| Crystal | Space group | Functional | Remark | Formation energy [eV/atom] |
|---|---|---|---|---|
| PbGe5P6 | Cm | HSE06+D3(BJ) | - | 0.10 |
| NaRbKAs | F-43m | AM05 | - | -0.23 |
| VNbO5 | P4/nmm | BEEF-vdW | - | -2.45 |
| tetragonal Cu₂AlBSe₄ | #82 | DFT (LDA) | doubtful: it includes the strain energy of another functional's geometry | -0.35 |
| orthorhombic Ga₂AlAs₃ | #25 | DFT-PBEsol | - | -0.35 |
| tetragonal MgCdSi₂As₄ | #82 | DFT-r2SCAN | - | -0.32 |
| hexagonal Ba₃NAs | #194 | DFT-PBEsol | - | -0.88 |
| Ga3BAsSb2P | Pm | DFT-PBEsol | - | -0.02 |
| Ti2WC2Si | P-6m2 | MS-B86bl | - | -0.59 |
| tetragonal MgZrRuRh | #99 | DFT-PBEsol | - | -0.52 |
| Be2Zn2Te3Se | C2 | PET-MAD-S 1.6 (machine-learned potential) | - | -0.61 |
| orthorhombic Ba₂La₂NaAgS₆ | #38 | DFT-HSE06 | - | -1.94 |